Computed values

[RPBE on r2SCAN geometries] Ti on W's site in amorphous W4N, mean over sites (remark: not checked against measurements; a learned potential made the glass; only 2 sites gave a value; sites were chosen for an easy hop of the host's atom): binding energy to a neighboring W vacancy (positive = attractive) = 0.10 eV
[r2SCAN] Re on W's site in amorphous W2C, mean over sites (remark: not checked against measurements; a learned potential made the glass; sites were chosen for an easy hop of the host's atom): binding energy to a neighboring W vacancy (positive = attractive) = -0.11 eV, Em into a neighbouring V_W = 0.90 eV, excess activation energy of vacancy-mediated hopping over W's own (hop barrier difference less vacancy binding) = 0.17 eV